Simulation summary

Calculations on a sheet of MoReS4 (+1.2% biaxial strain in its plane) with GGA-PBE yield a work function of 4.47 eV.